Computed values

SiO2 glass, reaction Si-O + H2 → Si-H + H-O of one molecule with one Si-O bond, at the TS for cleavage of one typical Si–O bond (length 1.63 Å, Si–O–Si angle 142°, Si center bound to 4 O, departing O to 2 Si)
functional: r²SCAN+rVV10
remark: a learned potential made the glass
imaginary wavenumber ν̃‡ with the spectator glass atoms fixed: 769 cm⁻¹
Si–O distance (attacked atom to leaving atom): 1.83 Å
internuclear distance r between the target silicon and the molecule's hydrogen atom that attacks it: 1.68 Å
H–H separation between the attacking and transferring atoms of the molecule: 1.25 Å
d(O_leaving–H_transferred): 1.07 Å

organosilicate glass (SiCOH) with one methyl group to three Si (modelled as Si30C10O55H30), reaction Si-CH3 + H2 → Si-H + CH4 of one molecule with one Si-CH3 bond, at one 1.84 Å bond picked as typical, with the attacked Si bonded to 3 O and 1 C, and the leaving C to 3 H and 1 Si at angles of 111°, 111° and 111° to the bond, at the transition state
functional: r²SCAN+rVV10
remark: the glass is a bond-switching model; other bonds change too
imaginary wavenumber ν̃‡ with the spectator glass atoms fixed: 1269 cm⁻¹
Si–C distance (attacked atom to leaving atom): 2.17 Å
internuclear distance r between the target silicon and the molecule's hydrogen atom that attacks it: 1.67 Å
H–H separation between the attacking and transferring atoms of the molecule: 1.13 Å
d(C_leaving–H_transferred): 1.35 Å

BPSG dielectric containing three boron and two phosphorus atoms per 14 silicon atoms (represented by Si28B6P4O75), reaction Si-O + H2O → Si-OH + H-O of one molecule with one Si-O bond, transition state of the reaction at one 1.62 Å bond chosen for a low-energy saddle point, where the Si under attack has 4 O neighbours and the leaving O has 2 Si, its other bond lying at 144° to this one
functional: r²SCAN+rVV10
remark: the glass is a bond-switching model
imaginary wavenumber ν̃‡ with the spectator glass atoms fixed: 960 cm⁻¹
Si–O distance (attacked atom to leaving atom): 1.92 Å
Si(attacked)–O(molecule) distance: 1.73 Å
distance between the O of the molecule and the transferred H: 1.19 Å
d(O_leaving–H_transferred): 1.24 Å

hydrogenated amorphous silicon carbonitride (SiCN:H) with 39% H (modelled as Si36N22C28H54), reaction Si-CH3 + H2 → Si-H + CH4 of one molecule with one Si-CH3 bond, at one 1.87 Å bond picked as typical, with the attacked Si bonded to 2 N and 2 C, and the leaving C to 3 H and 1 Si at angles of 107°, 111° and 115° to the bond, at the transition state
functional: r²SCAN+rVV10
remark: the glass is a bond-switching model; other bonds change too
imaginary wavenumber ν̃‡ with the spectator glass atoms fixed: 1376 cm⁻¹
Si–C distance (attacked atom to leaving atom): 2.25 Å
internuclear distance r between the target silicon and the molecule's hydrogen atom that attacks it: 1.71 Å
H–H separation between the attacking and transferring atoms of the molecule: 1.04 Å
d(C_leaving–H_transferred): 1.44 Å

a-Si:H supercell of composition H12Si108 (hydrogen atomic fraction 10%), reaction Si-H + HF → Si-F + H2 of one molecule with one Si-H bond, at one 1.49 Å bond picked as typical, with the attacked Si bonded to 2 H and 2 Si, and the leaving H to 1 Si, at the transition state
functional: r²SCAN+rVV10
remark: a learned potential made the glass
imaginary wavenumber ν̃‡ with the spectator glass atoms fixed: 843 cm⁻¹
Si–H distance (attacked atom to leaving atom): 1.67 Å
Si(attacked)–F(molecule) distance: 2.11 Å
distance between the F of the molecule and the transferred H: 1.22 Å
internuclear distance r between the leaving and transferred H atoms: 0.97 Å

hydrogenated amorphous silicon carbide (a-SiC:H, 42 at.% H, Si40C44H60 cell), reaction Si-Si + HCl → Si-Cl + H-Si of one molecule with one Si-Si bond, at one 2.4 Å bond picked for a low transition state, with the attacked Si bonded to 3 C and 1 Si, and the leaving Si to 3 C and 1 Si at angles of 96°, 101° and 118° to the bond, at the transition state
functional: r²SCAN+rVV10
remark: the glass is a bond-switching model
imaginary wavenumber ν̃‡ with the spectator glass atoms fixed: 839 cm⁻¹
distance between the attacked and leaving Si atoms: 2.67 Å
Si(attacked)–Cl(molecule) distance: 3.03 Å
distance between the Cl of the molecule and the transferred H: 1.69 Å
d(Si_leaving–H_transferred): 2.00 Å

Si27C18O45H54 model of porous organosilicate glass (SiCOH) with two methyls for every three silicon atoms, reaction Si-O + H2 → Si-H + H-O of one molecule with one Si-O bond, at the TS for cleavage of one typical Si–O bond (length 1.61 Å, Si–O–Si angle 143°, Si center bound to 4 O, departing O to 2 Si)
functional: r²SCAN+rVV10
remark: the glass is a bond-switching model
imaginary wavenumber ν̃‡ with the spectator glass atoms fixed: 895 cm⁻¹
Si–O distance (attacked atom to leaving atom): 1.79 Å
internuclear distance r between the target silicon and the molecule's hydrogen atom that attacks it: 1.69 Å
H–H separation between the attacking and transferring atoms of the molecule: 1.24 Å
d(O_leaving–H_transferred): 1.08 Å

Si32C16O48H32 model of organosilicate glass (SiCOH) in which one bridge in four is CH2, reaction Si-O + HCl → Si-Cl + H-O of one molecule with one Si-O bond, at the TS for cleavage of one typical Si–O bond (length 1.62 Å, Si–O–Si angle 144°, Si center bound to 4 O, departing O to 2 Si)
functional: r²SCAN+rVV10
remark: the glass is a bond-switching model; the attacked bond doesn't fully break
imaginary wavenumber ν̃‡ with the spectator glass atoms fixed: 72 cm⁻¹
Si–O distance (attacked atom to leaving atom): 1.96 Å
Si(attacked)–Cl(molecule) distance: 2.25 Å
distance between the Cl of the molecule and the transferred H: 2.39 Å
d(O_leaving–H_transferred): 0.98 Å